r2SCAN+rVV10 run on AgPbBi3Te3 (Pm-3m), (210) surface (remark: perhaps lowered by a distortion) finished: surface energy = 0.5 J/m²
DFT (r2SCAN) run on Zn2HfTiN4 (Pc), (101) surface finished: surface energy = 1.4 J/m²
DFT (r2SCAN) run on ZnSi2O5 (Cccm, #66), (010) face (remark: may be polar) finished: surface energy = 2.8 J/m²
DFT (r2SCAN) run on intermetallic BaAg8 (Cmcm, #63), (100) face finished: surface energy = 0.8 J/m²
DFT (r2SCAN) run on yttrium ruthenium boride Y2RuB6 (Pbam, #55), (210) face finished: surface energy = 2.7 J/m²
DFT (r2SCAN) run on MgPtH (P4/mmm), (211) surface finished: surface energy = 1.1 J/m²
DFT (r2SCAN) run on thulium scandium oxide TmScO3 (R-3, #148), (01-12) face finished: surface energy = 1.3 J/m²
DFT (r2SCAN) run on bct triiron boride, (112) face finished: surface energy = 2.6 J/m²
r2SCAN+rVV10 run on K2MoO2F4 (Cm, #8), (001) face finished: surface energy = 0.3 J/m²
DFT (r2SCAN) run on Ga2Al6P6S3 (Cmc21, #36), (010) face finished: surface energy = 0.7 J/m²
r2SCAN+rVV10 run on LiAlSiTe4 (Pm, #6), (001) face finished: surface energy = 0.3 J/m²
DFT (r2SCAN) run on Mg2Ni4Cr3Mo3O24 (Amm2, #38), (001) face finished: surface energy = 0.8 J/m²